RPA, on RPBE's structures gives the (110) surface of B2 RhGa (Pm-3m) (sites: 1) a H adsorption energy (RPA) of -0.19 eV, a S adsorption energy (RPA) of -1.06 eV and an E_ads(H) − E_ads(S) (RPA) of 0.87 eV. the study of a defect in HSE06 (with r²SCAN's lattice and size correction) gives Cl_{i} in Cu2In2SeS3 (C2) a HSE06 donor charge transition level below the conduction band minimum of 0.80 eV, an EA − E_VBM of the defect (HSE06) of 0.75 eV and a distance of the deepest charge transition level from the closer band edge, calculated with HSE06 of 0.45 eV. HSE06 predicts that Cs24Cr7NbO28 (cesium chromium niobium oxide) (P1) (remark: the magnetic order is undecided) has a magnetization M of 0.1 μ_B/atom. LDA gives zinc-blende GaSb (F-43m) a theoretical density of 5.75 g/cm3 and an energy relative to competing phases of -127 meV per atom. Experimentally, it has a density of 5.61 g/cm³ (cubic). the study of a defect (r²SCAN, against HSE06's band edges) gives Be_{i} in Ba2Y2O5 (barium yttrium oxide) (C2/m) an E_form (mid-gap Fermi level, growth conditions favoring the defect) of -0.94 eV and a ΔEf of the interstitial (EF at mid-gap, μ of the pure element) of -1.78 eV. HSE06 predicts that BaMg2P2 (barium magnesium phosphide) (P-3m1) has a computed band-gap energy of 1.8 eV. r²SCAN+rVV10 gives Rb2SeS (Cmcm) a heat of formation of -1.1 eV/atom. HSE06+D3 gives wurtzite-stannite Ag2HgSnS4 a computed band-gap energy of 1.1 eV. Measurements on it find a band gap of 1.32 eV (wurtzite-stannite). r²SCAN+rVV10 predicts that the (101) surface of Cu2SnTe3 (Imm2) has a γ_surf of 0.4 J/m2. GW (G0W0 from r²SCAN) predicts that CsHf2I9 (P2/c) has a computed band-gap energy of 3.7 eV. the study of a defect in HSE06 (with r²SCAN's lattice and size correction) gives F on O's site in Ba3V4O13 (C2/c) a HSE06 donor charge transition level below the conduction band minimum of 1.75 eV and a distance of the deepest charge transition level from the closer band edge, calculated with HSE06 of 1.75 eV. r²SCAN predicts that Sc7HfW12O48 (scandium hafnium tungsten oxide) (P1) has a heat of formation of -2.8 eV/atom. r²SCAN+rVV10 predicts that Cu2ZnSiSe4 (I-42m) has a bulk elastic modulus of 75 GPa. r²SCAN gives Y2ZrO5 (yttrium zirconium oxide) (P2_1/c) a theoretical density of 5.40 g/cm3, an energy relative to competing phases of 53 meV per atom and a cohesive energy of the solid of 7.31 eV/atom. r²SCAN with spin-orbit coupling gives HgZn3Te4 (mercury zinc telluride) (P-43m) a split-off energy Δ0 at the VBM in r²SCAN of 0.850 eV, a VBM spin splitting (r2SCAN) of 0.000 meV, a r2SCAN spin splitting at the conduction band minimum of 0.000 meV, a CBM k-linear spin-splitting strength (r2SCAN+SOC) of 0.00 eV Å and a proportion of Rashba-type spin texture at the CB edge calculated with r²SCAN of 0.00 %. r²SCAN predicts that PKU-5 (Al4B6O15) has a heat of formation of -2.9 eV/atom. r²SCAN gives Fe5Ni6Si (C2/m) a volume of 11 Å^3/atom. r²SCAN gives the (01-12) surface plane of cobalt(III) oxyhydroxide (R-3m) (spin polarisation off) a γ_surf of 1.3 J/m2. r²SCAN predicts that CaMgPb (Pnma) has a heat of formation of -0.6 eV/atom. r²SCAN+rVV10 predicts that RhNb9S20 (rhodium niobium sulfide) (P-1) has a theoretical density of 4.46 g/cm3, an energy relative to competing phases of 46 meV per atom, a cohesive energy of the solid of 5.40 eV/atom and a N(EF) of 0.32 per eV per atom. HSEsol predicts that Ag23Cu(PO4)8 (I-4) has a volume of 13 Å^3/atom. r²SCAN+rVV10 predicts that AgCuHgSiS4 (Pc) (no spin) has a volume of 20 Å^3/atom. r²SCAN+U+rVV10 predicts that TmBiTe3 (thulium bismuth telluride) (R-3m) has a volume of 34 Å^3/atom. RPBE gives the (100) surface plane of YZr3N4 (yttrium zirconium nitride) (Pm-3m) an E_ads(N) from RPBE of 0.40 eV. r²SCAN predicts that the (0001) surface plane of Mn5Si3-type Y5Si3 has a γ_surf of 1.2 J/m2. r²SCAN gives the Sc-Ni-Ru compound Sc6Ni5Ru (Cmmm) a computed band-gap energy of 0.0 eV. r²SCANh gives Ba7YCu16O16 (barium yttrium copper oxide) (I-42m) a magnetization M of 0.0 μ_B/atom. G0W0 with spin-orbit coupling predicts that zinc-blende ZnS (F-43m) has a computed band-gap energy of 3.7 eV. As measured, it has a band gap of 3.8 eV (sphalerite, p-type). PBEsol predicts that the Ca-Au-In compound Ca3Au3In (Pnma) has a volume of 24 Å^3/atom. r²SCAN gives Sr3TiO5 (I4/mcm) a theoretical density of 4.77 g/cm3, an energy relative to competing phases of 63 meV per atom and a cohesive energy of the solid of 5.89 eV/atom. r²SCAN gives the Y-Os-Al compound Y10OsAl3 (P6_3/mmc) a theoretical density of 4.99 g/cm3, an energy relative to competing phases of -3 meV per atom, a cohesive energy of the solid of 4.59 eV/atom and a N(EF) of 0.77 per eV per atom. r²SCAN+rVV10 gives Ba5P4 (barium phosphide) (Pnma) a bulk elastic modulus of 37 GPa.